First-principles data

## rock-salt PbSe [Fm-3m], interstitial Au, with the pure elements as reservoirs
r2SCAN+rVV10 with HSE06 band edges results
remark: a lower state may be missing; not checked against measurements
defect formation energy E^f for a mid-gap Fermi level: 1.35 eV
ground-state defect charge for E<sub>F</sub> − E<sub>V</sub> = E<sub>g</sub>/2: 1 e